DFT results

Crystal & Symmetry & System & Functional & Lowest Γ-point phonon frequency excluding acoustic modes (imaginary reported as negative) [cm⁻¹] \\
\hline
PbRuTeO$_{6}$ & P312 & under an applied pressure of 10 GPa & vdW-DF2 & 85.73 \\
AlB2-type HfB$_{2}$ & - & +2% [1$\bar{1}$00] uniaxial strain & rVV10 & 420.3 \\